compound	case	method	remark	Ir Bader charge (ground state) [e]	q$_{Bader}$(Ir) with the core hole (hole charge included) [e]
uncovered (111) face of iridium	surface Ir atom (bonded to H and 9 Ir, and to P of the adsorbate; 0.2 Å above the adsorbate-free surface's top heavy atom) beside reacted PH3 (split into PH2 (on Ir) and H (on Ir)), coverage 0.98 × 10¹⁴ cm⁻²	r2SCAN on r2SCAN+rVV10 geometries	other products may be lower	-0.10	-0.24